At the MACE-MPA-0 (machine-learned potential) level, GdCuO3 (space group Pnma) shows a bulk modulus of 105 GPa.